{"formula": "low-density non-crystalline InGaZnO4 (mass density 4.75 g/cm³)", "case": "H atom (of a hydroxyl; nearest O at 0.977 and 1.93 Å; its O has Zn at 2.00 Å (which has 4 O), Ga at 2.17 Å (5 O), In at 2.17 Å (5 O)) at interstitial H (charge -1; as a hydroxyl; nearest metals Zn at 2.3 Å, In at 2.6 Å, In at 2.7 Å, In at 2.8 Å and Ga at 2.9 Å)", "xc": "LAK on r2SCAN geometries", "remark": "such values missed their lab check, which had only other elements; a learned potential made the glass; metals trap two of the electrons, and in HSE06 such forms are almost never as stable as charge +1; includes a lasting rearrangement of the glass", "nuclear quadrupole coupling constant C_Q of ²H [MHz]": 0.253, "asymmetry parameter of the nuclear quadrupole interaction": 0.04}